Relaxed structures from a DFT study of these cases:
- an N vacancy with added 2 H near the interface of Si3N4 on the polar faces of Al0.25Ga0.75N
- an N vacancy near the interface of Si3N4 on the polar faces of Al0.25Ga0.75N

They can include metastable forms and reference structures, such as a clean host or a free molecule. Learned potentials proposed many of the starting structures, and made any amorphous part.

A periodic cell (Al20Ga55H23N145Si50, charge +1), relaxed in r2SCAN:
293
Lattice="11.4786 0 0 -0.4415 11.4701 0 -0.3003 -0.2072 23.7841" pbc="T T T"
H 7.263 10.325 0.021
N 10.202 1.219 0.475
N 0.051 6.645 0.54
N 9.181 4.424 0.683
N 7 2.003 0.797
N 3.844 2.732 0.837
N 0.757 3.539 0.839
N 6.103 5.042 0.771
N 2.138 8.914 0.825
N 10.57 9.698 0.812
N 4.314 11.096 0.777
N 1.646 0.438 0.941
N 8.314 7.386 0.925
N 5.258 8.055 0.917
N 3.117 5.818 0.952
N 7.472 10.437 1.004
Ga 8.751 2.52 1.248
Al 0.411 1.696 1.349
Ga 10.151 7.873 1.326
Al 9.255 10.989 1.296
Ga 6.543 0.298 1.419
Ga 3.371 0.912 1.432
Ga 5.697 3.211 1.407
Ga 10.956 4.885 1.399
Ga 1.805 7.064 1.359
Al 0.853 10.206 1.391
Ga 2.586 4.11 1.452
Ga 7.846 5.588 1.451
Al 4.78 6.28 1.452
Ga 6.999 8.648 1.548
Ga 3.912 9.346 1.485
N 9.234 10.969 3.216
N 0.365 1.774 3.268
N 8.798 2.548 3.269
N 10.966 4.859 3.315
N 10.116 7.864 3.295
N 0.879 10.098 3.303
N 6.536 0.231 3.369
N 3.505 0.976 3.38
N 5.676 3.351 3.373
N 2.582 4.071 3.403
N 7.839 5.575 3.381
N 4.844 6.34 3.38
N 1.754 7.129 3.36
N 3.909 9.339 3.413
N 6.961 8.633 3.464
Ga 1.696 0.468 3.901
Ga 10.104 1.27 3.937
Ga 7.006 2.037 3.933
Al 3.057 5.841 3.911
Ga 10.563 9.687 3.893
Ga 7.468 10.466 3.948
Ga 3.914 2.775 3.984
Ga 0.811 3.535 3.961
Ga 9.204 4.318 3.978
Al 6.113 5.081 4.002
Ga -0.01 6.62 3.967
Ga 8.348 7.362 3.982
Al 5.219 8.093 4.001
Al 2.147 8.875 3.977
Ga 4.354 11.162 4.024
N 3.02 5.852 5.841
N 10.559 9.707 5.839
N 1.707 0.492 5.878
N 10.099 1.26 5.898
N 6.996 1.98 5.911
N 3.911 2.774 5.93
N 0.777 3.564 5.921
N 9.242 4.349 5.949
N 6.155 5.078 5.907
N -0.002 6.565 5.918
N 8.36 7.41 5.946
N 5.19 8.141 5.885
N 2.172 8.871 5.882
N 7.434 10.491 5.908
N 4.381 11.146 5.98
Ga 10.175 7.919 6.437
Ga 6.966 8.689 6.426
Al 6.554 0.236 6.527
Ga 3.466 0.984 6.549
Ga 8.763 2.53 6.519
Ga 5.682 3.281 6.54
Ga 2.575 4.063 6.515
Al 10.99 4.823 6.523
Ga 4.785 6.327 6.52
Al 1.748 7.109 6.469
Al 3.894 9.385 6.507
Ga 0.854 10.179 6.525
Ga 9.225 10.942 6.524
Ga 0.393 1.757 6.551
Ga 7.9 5.64 6.604
N 10.414 8.035 8.345
N 6.547 0.211 8.441
N 10.987 4.803 8.429
N 1.787 7.1 8.36
N 6.849 8.701 8.407
N 3.92 9.339 8.399
N 3.438 1.007 8.513
N 0.415 1.707 8.529
N 8.749 2.514 8.473
N 5.626 3.275 8.499
N 2.604 4.001 8.483
N 4.832 6.299 8.487
H 7.581 8 8.524
N 0.901 10.239 8.499
N 9.223 10.919 8.487
N 7.821 5.611 8.599
H 9.503 7.77 8.714
Ga 0.057 6.586 9.014
Al 5.152 8.071 9.026
Ga 10.086 1.248 9.109
Ga 6.969 1.994 9.101
Al 3.887 2.748 9.1
Ga 0.836 3.517 9.138
Ga 9.201 4.306 9.053
Al 6.076 5.006 9.102
Ga 3.027 5.798 9.086
Ga 2.158 8.872 9.102
Ga 7.449 10.434 9.094
Ga 4.309 11.136 9.06
Al 1.74 0.481 9.164
Ga 10.639 9.791 9.188
Ga 8.349 6.859 10.117
N 0.048 6.602 10.932
N 5.106 8.047 10.907
N 3.818 2.7 10.998
N 9.109 4.384 10.998
N 5.931 4.842 10.99
N 2.919 5.803 11.033
N 7.432 10.297 11.05
N 4.249 11.025 11.004
N 1.662 0.445 11.089
N 10.026 1.29 11.055
N 7.013 1.928 11.077
N 0.766 3.48 11.137
N 2.152 8.801 11.075
N 10.585 9.791 11.2
Ga 10.937 4.87 11.54
Ga 10.174 7.913 11.472
Ga 6.454 0.103 11.599
Al 8.746 2.576 11.589
Ga 4.692 6.229 11.573
Ga 6.858 8.493 11.557
Al 3.88 9.265 11.62
Ga 3.435 0.927 11.723
Al 0.32 1.688 11.657
Ga 5.564 3.088 11.662
Al 1.682 7.061 11.685
Ga 2.558 4.024 11.788
Ga 7.513 5.463 11.821
Ga 9.118 11.001 11.774
Ga 0.945 10.123 11.886
H 0.197 1.48 13.233
H 3.685 1.07 13.293
N 6.09 -0.018 13.43
N 8.923 2.941 13.392
N 9.956 7.784 13.386
N 6.962 8.252 13.425
N 10.773 5.197 13.459
N 5.008 6.084 13.454
N 1.379 7.152 13.546
N 8.033 5.748 13.599
N 4.046 8.674 13.559
N 5.547 3.095 13.738
N 2.938 4.265 13.653
N 9.022 -0.02 13.8
N 1.573 9.827 13.817
H 6.527 3.339 13.931
H -0.032 4.533 13.884
Si 9.15 4.548 13.965
Si 8.389 7.423 13.998
H 4.255 9.605 13.961
Si -0.234 6.843 14.089
Si 5.468 7.595 14.056
Si 4.538 4.63 14.22
H 0.437 2.641 14.297
Si 2.369 8.336 14.329
H 9.325 10.961 14.357
Si 5.6 1.315 14.468
Si 6.959 11.171 14.49
Si 8.837 1.71 14.573
N 0.541 3.387 14.998
N 7.26 1.369 15.144
Si 2.162 3.894 15.124
Si 0.897 10.604 15.112
N 1.522 0.806 15.374
N 10.671 10.64 15.53
N 9.202 4.301 15.626
N 3.362 2.738 15.711
N 8.474 7.89 15.689
N 4.652 0.457 15.777
N 10.095 1.827 15.767
N -0.399 6.808 15.843
N 5.692 7.65 15.756
N 6.583 10.169 15.789
N 4.702 4.832 15.942
Si 10.621 3.446 16.043
N 2.805 8.043 16.008
Si -0.102 0.8 16.138
Si 3.015 1.178 16.15
H 9.04 5.096 16.231
N 1.944 5.259 16.236
Si 7.037 8.589 16.302
Si 9.801 7.598 16.745
N 1.288 10.022 16.75
Si 4.532 3.345 16.845
Si 4.37 7.925 16.753
Si 5.267 10.86 16.788
H 6.427 2.076 16.932
Si 0.494 5.763 16.993
Si 3.434 5.395 17.053
Si -0.364 10.198 17.156
N 4.245 9.57 17.387
N 11.081 4.216 17.47
Si 2.508 9.165 17.46
N 5.693 2.368 17.582
H 6.809 6.046 17.693
N 2.59 1.354 17.796
N 10.295 8.921 17.794
N -0.144 0.316 17.86
N 9.394 6.439 17.929
N 6.851 0.121 18.031
N 4.053 6.7 17.951
N 7.089 8.766 18.011
N 3.483 4.008 18.053
H 2.04 0.615 18.208
N 0.604 6.759 18.427
H 8.741 2.148 18.525
Si 7.927 5.995 18.649
Si 7.374 10.363 18.738
Si 2.665 2.737 18.799
Si 10.067 3.892 18.912
Si 5.916 1.281 19.014
N 9.651 2.212 18.975
N 8.359 4.433 19.197
Si 10.567 6.52 19.216
N 2.107 8.854 19.192
Si 10.364 0.689 19.28
N 8.978 10.677 19.362
Si 10.109 9.302 19.5
Si 6.502 8.127 19.579
Si 4.274 6.281 19.677
N 4.978 -0.057 19.812
N 1.292 3.033 19.826
Si 1.602 7.273 19.791
N 10.933 4.99 19.93
N 3.81 2.312 19.983
N 5.426 4.909 20.016
N 2.561 5.865 20.124
N 7.501 6.864 20.103
N 4.893 7.928 20.124
N 6.403 2.483 20.231
N 9.899 7.774 20.167
N 6.641 9.757 20.175
Si 7.114 4.051 20.297
N 2.142 0.326 20.37
Si 1.718 10.071 20.44
Si 1.126 4.662 20.47
N -0.028 9.896 20.452
Si 4.897 3.378 20.614
Si 3.775 0.75 20.655
Si 4.783 9.742 20.661
Si 1.127 1.604 20.916
N 10.988 0.943 21.001
H -0.389 10.709 20.969
Si 8.698 7.379 21.325
N 0.706 7.378 21.411
H 0.165 8.242 21.37
N 3.14 9.886 21.534
Si 7.265 10.101 21.774
N 8.37 0.291 22.017
N 7.353 4.33 22.036
N 0.779 4.841 22.184
N 9.551 6.04 22.219
N 8.212 8.754 22.177
H 7.564 0.838 22.343
N 4.077 0.953 22.333
N 4.515 3.659 22.271
N 5.534 10.155 22.264
Si 9.808 1.27 22.374
N 1.672 2.308 22.4
N 10.112 3.049 22.379
H 5.478 6.153 22.395
Si -0.158 6.253 22.5
Si 8.962 4.416 22.69
Si 5.772 4.763 22.799
Si 4.055 10.839 22.811
Si 3.43 2.426 22.899
Si 0.375 3.363 22.898
H 1.919 8.685 23.587
H 10.213 9.461 23.572
H 7.953 7.338 23.697
H 4.993 7.903 23.679

A periodic cell (Al20Ga55H23N145Si50, charge +5), relaxed in r2SCAN:
293
Lattice="11.4786 0 0 -0.4415 11.4701 0 -0.3003 -0.2072 23.7841" pbc="T T T"
H 7.28 10.291 0.026
N 10.195 1.199 0.472
N 0.037 6.634 0.543
N 9.171 4.406 0.683
N 6.989 1.978 0.813
N 3.83 2.716 0.837
N 0.743 3.525 0.843
N 6.087 5.026 0.769
N 2.127 8.9 0.837
N 10.562 9.681 0.819
N 4.299 11.081 0.783
N 8.3 7.367 0.929
N 5.244 8.044 0.912
N 1.638 0.427 0.988
N 3.09 5.802 0.996
N 7.467 10.416 1.01
Ga 8.75 2.501 1.249
Ga 10.13 7.861 1.341
Al 9.247 10.963 1.318
Ga 6.537 0.261 1.432
Al 0.381 1.697 1.363
Ga 5.682 3.196 1.407
Ga 10.943 4.877 1.409
Ga 1.767 7.066 1.387
Al 0.832 10.169 1.417
Ga 3.384 0.899 1.455
Ga 2.563 4.07 1.468
Ga 7.836 5.57 1.456
Al 4.785 6.277 1.457
Ga 3.903 9.328 1.502
Ga 6.987 8.628 1.557
N 9.23 10.933 3.238
N 0.361 1.75 3.272
N 8.794 2.51 3.252
N 10.966 4.844 3.321
N 10.103 7.841 3.302
N 0.862 10.08 3.324
N 6.531 0.202 3.377
N 3.489 0.952 3.391
N 5.665 3.315 3.361
N 2.577 4.057 3.407
N 7.827 5.544 3.38
N 4.82 6.324 3.374
N 1.736 7.111 3.374
N 3.899 9.319 3.426
N 6.95 8.607 3.467
Ga 1.685 0.444 3.932
Ga 10.098 1.234 3.941
Ga 7.002 2.007 3.932
Al 3.041 5.827 3.932
Ga 10.546 9.647 3.933
Ga 3.906 2.751 3.989
Ga 0.803 3.515 3.967
Ga 9.203 4.282 3.952
Al 6.089 5.051 3.974
Ga -0.036 6.608 3.995
Ga 8.335 7.339 3.98
Al 5.216 8.078 4.017
Al 2.142 8.86 3.997
Ga 7.459 10.43 3.97
Ga 4.348 11.139 4.037
N 1.699 0.456 5.902
N 10.105 1.223 5.897
N 6.995 1.95 5.906
N 3.898 2.745 5.933
N 0.782 3.538 5.923
N 9.258 4.294 5.912
N 6.11 5.035 5.868
N 2.998 5.839 5.854
N 8.339 7.354 5.938
N 5.195 8.123 5.907
N 2.167 8.85 5.902
N 10.543 9.644 5.898
N 7.429 10.447 5.933
N -0.029 6.56 5.958
N 4.374 11.127 5.992
Al 6.553 0.207 6.525
Ga 8.767 2.489 6.504
Ga 5.674 3.243 6.522
Ga 2.574 4.045 6.517
Al 10.993 4.796 6.513
Ga 7.877 5.544 6.472
Ga 4.772 6.31 6.504
Al 1.728 7.096 6.488
Ga 10.119 7.871 6.526
Ga 6.976 8.642 6.483
Al 3.894 9.366 6.518
Ga 0.841 10.144 6.546
Ga 9.219 10.916 6.533
Ga 3.459 0.959 6.56
Ga 0.392 1.733 6.554
N 6.551 0.201 8.442
N 11.01 4.789 8.421
N 1.735 7.096 8.387
N 3.927 9.325 8.419
N 3.436 0.993 8.537
N 0.43 1.694 8.538
N 8.767 2.495 8.46
N 5.641 3.265 8.491
N 2.623 3.999 8.488
N 7.835 5.543 8.453
N 4.828 6.299 8.47
N 10.093 7.904 8.532
N 6.949 8.615 8.482
N 0.855 10.189 8.535
N 9.223 10.916 8.496
Ga 8.306 7.344 8.914
Ga 9.23 4.29 8.989
Al 6.093 5.009 9.015
Ga -0.019 6.592 9.001
Al 5.201 8.069 8.997
Ga 10.103 1.236 9.102
Ga 6.99 1.983 9.08
Al 3.909 2.749 9.092
Ga 0.86 3.505 9.118
Ga 3.025 5.803 9.074
Ga 2.16 8.857 9.104
Ga 7.449 10.418 9.066
Ga 4.323 11.129 9.052
Al 1.733 0.455 9.166
Ga 10.571 9.715 9.17
N 9.206 4.364 10.937
N 6.155 4.989 10.923
N 0.01 6.646 10.943
N 5.228 8.046 10.903
N 3.925 2.767 11.011
N 2.985 5.829 11.041
N 4.292 11.034 11.013
N 1.725 0.472 11.124
N 10.076 1.307 11.056
N 7.059 1.943 11.062
N 0.828 3.5 11.133
N 2.202 8.803 11.086
N 7.477 10.317 11.054
N 10.586 9.798 11.213
Ga 7.057 8.443 11.333
Ga 7.887 5.708 11.351
Ga 10.996 4.863 11.501
Ga 4.797 6.235 11.526
Ga 6.501 0.116 11.594
Al 8.784 2.589 11.553
Ga 5.702 3.204 11.622
Ga 10.342 7.987 11.637
Al 3.954 9.256 11.584
Ga 3.53 0.973 11.665
Al 0.362 1.716 11.665
Al 1.719 7.067 11.674
Ga 2.612 4.047 11.78
Ga 9.137 11.051 11.771
Ga 1.015 10.152 11.881
H 0.212 1.529 13.24
H 3.956 1.177 13.327
N 6.12 -0.059 13.426
N 8.913 2.979 13.361
N 10.762 5.229 13.428
N 5.136 6.045 13.446
N 6.975 8.24 13.381
N 8.056 5.831 13.456
N 1.393 7.155 13.545
N 10.003 7.805 13.466
N 4.05 8.663 13.55
H 6.94 9.231 13.618
N 5.566 3.141 13.695
N 2.946 4.308 13.656
H 7.071 5.62 13.689
N 9.01 0.033 13.821
N 1.576 9.844 13.82
H -0.067 4.535 13.87
Si 9.177 4.557 13.91
H 4.271 9.595 13.947
H 6.536 3.32 13.97
Si 8.463 7.488 14.048
Si -0.184 6.823 14.137
Si 5.391 7.574 14.073
Si 4.551 4.607 14.213
H 0.42 2.674 14.283
Si 2.361 8.357 14.329
Si 5.459 1.298 14.35
H 9.322 11.033 14.381
Si 6.953 11.296 14.547
Si 8.805 1.771 14.568
N 0.52 3.436 14.972
N 7.204 1.456 15.12
Si 2.154 3.912 15.116
Si 0.875 10.624 15.106
N 1.491 0.828 15.363
N 10.647 10.655 15.527
N 9.183 4.365 15.575
N 3.348 2.741 15.694
N 5.688 7.673 15.748
N 8.466 7.904 15.709
N 4.615 0.445 15.754
N 10.067 1.868 15.762
N 6.586 10.183 15.767
N 4.715 4.829 15.936
N -0.392 6.804 15.867
Si 10.597 3.48 16.027
N 2.802 8.047 16.004
Si -0.136 0.822 16.133
Si 2.985 1.181 16.142
H 9.028 5.148 16.199
N 1.947 5.261 16.254
Si 7.024 8.615 16.33
N 1.271 10.033 16.739
Si 4.527 3.333 16.827
Si 9.816 7.608 16.773
Si 4.359 7.931 16.765
Si 5.242 10.874 16.772
H 6.414 2.061 16.915
Si 0.494 5.753 17.017
Si 3.449 5.395 17.055
Si -0.379 10.219 17.153
N 4.229 9.577 17.379
N 11.051 4.227 17.465
Si 2.487 9.178 17.459
N 5.667 2.332 17.564
H 6.803 6.053 17.693
N 2.567 1.357 17.787
N 10.293 8.933 17.8
N -0.168 0.332 17.855
N 9.39 6.454 17.945
N 6.829 0.113 18.018
N 3.49 4 18.047
N 4.062 6.7 17.95
N 7.077 8.769 18.02
H 2.008 0.623 18.195
N 0.595 6.755 18.441
H 8.721 2.15 18.532
Si 7.921 5.996 18.65
Si 7.357 10.373 18.747
Si 2.66 2.728 18.798
Si 10.051 3.886 18.918
Si 5.888 1.266 19.005
N 9.631 2.214 18.982
N 8.355 4.439 19.199
Si 10.565 6.515 19.237
N 2.096 8.855 19.186
Si 10.349 0.697 19.284
N 8.964 10.683 19.361
Si 10.093 9.319 19.501
Si 6.494 8.136 19.589
Si 4.27 6.284 19.682
N 4.97 -0.073 19.813
N 1.301 3.031 19.838
Si 1.601 7.273 19.791
N 10.937 4.982 19.932
N 3.822 2.294 19.96
N 5.423 4.909 20.009
N 2.561 5.867 20.127
N 7.507 6.878 20.107
N 4.887 7.924 20.128
N 6.391 2.487 20.199
N 9.878 7.782 20.175
N 6.632 9.761 20.181
Si 7.114 4.05 20.299
N 2.131 0.32 20.361
Si 1.708 10.067 20.441
Si 1.136 4.657 20.484
N -0.044 9.889 20.46
Si 4.883 3.378 20.609
Si 3.763 0.739 20.653
Si 4.769 9.734 20.671
Si 1.113 1.591 20.917
N 10.975 0.933 20.999
H -0.409 10.692 20.994
N 0.664 7.364 21.388
Si 8.684 7.375 21.356
H 0.154 8.247 21.377
N 3.123 9.875 21.535
Si 7.248 10.109 21.784
N 8.35 0.296 22.012
N 7.341 4.317 22.032
N 0.776 4.832 22.193
N 9.541 6.028 22.217
N 8.195 8.756 22.186
H 7.547 0.841 22.35
N 4.066 0.942 22.329
N 4.499 3.647 22.264
N 5.518 10.15 22.265
Si 9.796 1.259 22.381
N 1.655 2.283 22.408
N 10.105 3.039 22.374
H 5.462 6.14 22.39
Si -0.174 6.24 22.516
Si 8.95 4.401 22.696
Si 5.76 4.753 22.803
Si 4.04 10.828 22.822
Si 3.418 2.411 22.903
Si 0.359 3.35 22.904
H 1.907 8.671 23.6
H 10.206 9.447 23.579
H 7.934 7.314 23.704
H 4.981 7.901 23.675

A periodic cell (Al20Ga55H23N145Si50, charge +5), relaxed in r2SCAN:
293
Lattice="11.4786 0 0 -0.4415 11.4701 0 -0.3003 -0.2072 23.7841" pbc="T T T"
H 7.279 10.296 0.025
N 10.197 1.198 0.47
N 0.039 6.634 0.542
N 9.173 4.405 0.682
N 6.991 1.979 0.813
N 3.832 2.716 0.837
N 0.744 3.525 0.842
N 6.088 5.026 0.768
N 2.13 8.9 0.836
N 10.564 9.681 0.818
N 4.301 11.081 0.783
N 8.303 7.367 0.928
N 5.246 8.044 0.911
N 1.641 0.427 0.988
N 3.093 5.803 0.995
N 7.469 10.417 1.009
Ga 8.752 2.501 1.248
Ga 10.133 7.861 1.339
Al 9.249 10.963 1.317
Ga 6.539 0.262 1.432
Al 0.383 1.696 1.361
Ga 5.684 3.197 1.407
Ga 10.946 4.877 1.408
Ga 1.77 7.067 1.386
Al 0.835 10.168 1.416
Ga 3.387 0.899 1.455
Ga 2.565 4.071 1.467
Ga 7.838 5.571 1.455
Al 4.787 6.279 1.457
Ga 3.906 9.328 1.503
Ga 6.99 8.629 1.556
N 9.233 10.934 3.237
N 0.364 1.752 3.27
N 8.797 2.512 3.251
N 10.97 4.846 3.319
N 10.108 7.843 3.301
N 0.866 10.081 3.323
N 6.534 0.205 3.377
N 3.493 0.955 3.391
N 5.668 3.319 3.361
N 2.582 4.06 3.406
N 7.83 5.547 3.379
N 4.825 6.327 3.375
N 1.741 7.113 3.373
N 3.903 9.321 3.426
N 6.955 8.61 3.466
Ga 1.688 0.446 3.93
Ga 10.101 1.236 3.939
Ga 7.004 2.01 3.931
Al 3.047 5.83 3.933
Ga 10.55 9.649 3.931
Ga 3.91 2.754 3.989
Ga 0.808 3.517 3.964
Ga 9.207 4.284 3.95
Al 6.094 5.055 3.976
Ga -0.031 6.609 3.993
Ga 8.339 7.342 3.98
Al 5.221 8.081 4.018
Al 2.146 8.861 3.998
Ga 7.462 10.432 3.97
Ga 4.351 11.142 4.037
N 1.703 0.459 5.899
N 10.109 1.226 5.894
N 6.997 1.956 5.905
N 3.904 2.751 5.932
N 0.789 3.54 5.92
N 9.262 4.297 5.911
N 6.117 5.043 5.871
N 3.007 5.844 5.856
N 8.347 7.359 5.938
N 5.203 8.129 5.908
N 2.173 8.853 5.903
N 10.547 9.648 5.895
N 7.431 10.451 5.934
N -0.021 6.562 5.957
N 4.376 11.131 5.991
Al 6.554 0.213 6.523
Ga 8.77 2.491 6.499
Ga 5.678 3.253 6.524
Ga 2.581 4.05 6.517
Al 10.999 4.797 6.508
Ga 7.885 5.55 6.474
Ga 4.78 6.318 6.511
Al 1.736 7.098 6.488
Ga 10.127 7.874 6.52
Ga 6.984 8.645 6.489
Al 3.9 9.369 6.52
Ga 0.845 10.147 6.544
Ga 9.222 10.92 6.53
Ga 3.462 0.965 6.558
Ga 0.396 1.736 6.551
N 6.548 0.21 8.438
N 11.018 4.784 8.415
N 1.743 7.097 8.388
N 3.935 9.329 8.42
N 3.436 1.004 8.533
N 0.434 1.698 8.533
N 8.769 2.496 8.454
N 5.647 3.282 8.494
N 2.631 4.008 8.488
N 7.85 5.551 8.459
N 4.84 6.315 8.481
N 10.111 7.907 8.527
N 6.965 8.617 8.487
N 0.858 10.193 8.534
N 9.225 10.919 8.495
Ga 8.323 7.354 8.924
Ga 9.239 4.286 8.984
Al 6.106 5.026 9.024
Ga -0.006 6.584 8.993
Al 5.221 8.085 9.014
Ga 4.318 11.138 9.049
Ga 10.107 1.24 9.095
Ga 6.991 1.994 9.074
Al 3.915 2.757 9.095
Ga 0.871 3.505 9.114
Ga 3.038 5.811 9.081
Ga 2.165 8.86 9.1
Ga 7.445 10.424 9.059
Al 1.736 0.458 9.165
Ga 10.575 9.721 9.165
N 9.225 4.338 10.932
N 6.186 5.028 10.933
N -0.007 6.634 10.943
N 5.226 8.079 10.919
N 10.081 1.309 11.049
N 3.931 2.779 11.009
N 2.992 5.846 11.047
N 7.458 10.392 11.036
N 4.272 11.049 11.001
N 1.708 0.459 11.116
N 7.055 1.971 11.058
N 0.844 3.494 11.134
N 2.186 8.804 11.081
N 10.543 9.746 11.229
Ga 7.946 5.719 11.34
Ga 11.006 4.845 11.488
Ga 4.81 6.259 11.55
Ga 10.129 7.889 11.462
Ga 6.468 0.167 11.581
Al 8.787 2.585 11.551
Ga 5.705 3.232 11.626
Ga 6.929 8.648 11.555
Al 3.926 9.278 11.594
Ga 3.51 0.981 11.688
Al 0.364 1.712 11.661
Al 1.698 7.074 11.665
Ga 2.625 4.058 11.78
Ga 9.131 11.062 11.754
Ga 0.978 10.129 11.861
H 0.208 1.524 13.237
H 3.881 1.171 13.31
N 6.079 -0.053 13.404
N 8.914 2.963 13.363
N 10.746 5.246 13.423
N 8.093 5.829 13.448
N 6.97 8.273 13.419
N 5.14 6.067 13.461
N 1.403 7.142 13.549
N 10 7.847 13.478
H 7.086 5.647 13.63
N 4.048 8.675 13.551
N 5.565 3.145 13.708
N 2.951 4.316 13.659
N 9.005 0.009 13.793
H 10.219 8.807 13.771
N 1.549 9.815 13.815
H -0.078 4.547 13.876
Si 9.171 4.539 13.918
H 4.269 9.612 13.938
H 6.536 3.33 13.977
Si 8.353 7.503 14.054
Si 5.452 7.625 14.055
Si 4.555 4.633 14.218
Si -0.138 6.772 14.155
H 0.416 2.678 14.263
Si 2.381 8.352 14.33
Si 5.506 1.302 14.376
H 9.31 11.02 14.365
Si 6.935 11.206 14.485
Si 8.797 1.731 14.553
N 0.51 3.446 14.948
N 7.208 1.4 15.094
Si 2.151 3.913 15.111
Si 0.894 10.616 15.109
N 1.488 0.82 15.362
N 10.656 10.622 15.51
N 9.181 4.35 15.581
N 10.068 1.847 15.743
N 3.334 2.745 15.7
N 8.476 7.913 15.71
N 4.619 0.456 15.758
N 5.695 7.664 15.753
N 6.576 10.189 15.782
N 4.711 4.83 15.943
N -0.393 6.794 15.867
Si 10.595 3.46 16.021
N 2.805 8.041 16.006
Si -0.141 0.8 16.121
Si 2.985 1.181 16.141
H 9.035 5.135 16.203
N 1.942 5.258 16.253
Si 7.017 8.622 16.32
N 1.28 10.028 16.741
Si 4.522 3.334 16.828
Si 9.81 7.596 16.779
Si 4.368 7.926 16.76
Si 5.251 10.88 16.775
H 6.416 2.065 16.925
Si 0.493 5.737 17.027
Si 3.445 5.396 17.056
Si -0.371 10.201 17.151
N 4.233 9.578 17.375
N 11.052 4.209 17.46
Si 2.497 9.171 17.462
N 5.664 2.335 17.567
H 6.802 6.045 17.69
N -0.175 0.315 17.84
N 2.565 1.352 17.786
N 10.297 8.92 17.799
N 9.39 6.438 17.944
N 6.833 0.119 18.027
N 3.484 3.999 18.048
N 4.056 6.701 17.953
N 7.08 8.769 18.017
H 2.018 0.612 18.199
N 0.593 6.746 18.441
H 8.719 2.138 18.529
Si 7.917 5.986 18.65
Si 7.357 10.37 18.746
Si 2.658 2.723 18.798
Si 10.049 3.876 18.917
Si 5.886 1.265 19.011
N 9.632 2.203 18.974
N 8.353 4.43 19.199
Si 10.564 6.504 19.239
N 2.095 8.848 19.186
Si 10.349 0.686 19.278
N 8.967 10.674 19.359
Si 10.093 9.31 19.501
Si 6.495 8.133 19.583
Si 4.269 6.282 19.682
N 4.968 -0.078 19.814
N 1.301 3.025 19.839
Si 1.601 7.267 19.791
N 10.935 4.97 19.93
N 3.823 2.288 19.957
N 5.422 4.906 20.008
N 2.56 5.861 20.127
N 7.506 6.872 20.103
N 4.888 7.922 20.127
N 6.389 2.484 20.204
N 9.877 7.773 20.173
N 6.632 9.758 20.181
Si 7.113 4.045 20.301
N 2.13 0.315 20.36
Si 1.708 10.061 20.441
Si 1.134 4.651 20.484
N -0.043 9.883 20.457
Si 4.881 3.375 20.61
Si 3.762 0.734 20.653
Si 4.771 9.729 20.671
Si 1.113 1.585 20.916
N 10.975 0.928 20.994
H -0.41 10.687 20.99
N 0.664 7.359 21.387
Si 8.684 7.369 21.354
H 0.153 8.242 21.375
N 3.123 9.872 21.536
Si 7.249 10.103 21.782
N 8.351 0.291 22.011
N 7.341 4.315 22.033
N 0.776 4.829 22.192
N 9.542 6.024 22.217
N 8.196 8.751 22.184
H 7.548 0.835 22.35
N 4.066 0.939 22.329
N 4.497 3.646 22.264
N 5.519 10.146 22.265
Si 9.796 1.256 22.378
N 1.654 2.279 22.408
N 10.104 3.035 22.373
H 5.46 6.138 22.388
Si -0.173 6.236 22.516
Si 8.951 4.398 22.696
Si 5.759 4.752 22.802
Si 4.042 10.825 22.822
Si 3.418 2.408 22.904
Si 0.358 3.347 22.903
H 1.911 8.671 23.599
H 10.209 9.447 23.578
H 7.937 7.316 23.703
H 4.983 7.901 23.675
